With PET-MAD-S 1.6+D3(BJ) (machine-learned potential), we obtain for CaCd3Se2Te2 [No. 156] a mean atomic volume of 33 A^3/atom. With r2SCAN, we obtain for Cu2HfP2 [No. 164] (under biaxial strain of -0.5% in the (0001) plane) a mean atomic volume of 15 A^3/atom. With r2SCAN, we obtain for Li4PbP2 [No. 166] a mean atomic volume of 19 A^3/atom. Calculations on LuNiF5 [C2/c] with PET-OMat-S (machine-learned potential) yield a mean atomic volume of 14 A^3/atom. With rev-vdW-DF2, we obtain for HfSn3S4Se2Te2 [No. 8] (under biaxial strain of -2.4% in the (001) plane) a mean atomic volume of 26 A^3/atom. Calculations on Au3Al [I4/mcm] with EAM (force field) (remark: doubtful: it relaxed to a cell whose proportions differ from the given one's by over 8%) yield a mean atomic volume of 17 A^3/atom. With PET-OMat-S (machine-learned potential), we obtain for YSc2BN4 [No. 47] a mean atomic volume of 11 A^3/atom. With r2SCAN, we obtain for PbZrP2O8 [C2/m] a mean atomic volume of 14 A^3/atom. With SevenNet-l3i5 (machine-learned potential), we obtain for Co3CuInBi [No. 156] a mean atomic volume of 15 A^3/atom. Calculations on La3TaS7 [No. 63] (under biaxial strain of +2% in the (001) plane) with PBEsol yield a mean atomic volume of 23 A^3/atom. Calculations on FePd2Cu [No. 139] (magnetic configuration: parallel) with r2SCAN yield a mean atomic volume of 13 A^3/atom. Calculations on Hf3NbN4 [No. 15] with PET-OMat-S (machine-learned potential) yield a mean atomic volume of 12 A^3/atom. With rVV10, we obtain for RuGe [No. 12] a mean atomic volume of 16 A^3/atom. Calculations on Hf4ZrSnN8 [No. 38] (-1.2% uniaxial deformation along [010]) with PBEsol yield a mean atomic volume of 12 A^3/atom. Calculations on AuSnBi [No. 216] with rVV10 yield a mean atomic volume of 29 A^3/atom. Calculations on CaIn2 [No. 194] (under biaxial strain of +3% in the (11-20) plane) with r2SCAN yield a mean atomic volume of 28 A^3/atom.